{"formula": "Ba2CuIrO6", "sg": "I4/mmm", "xc": "HSE06", "calculated E_gap [eV]": 1.82}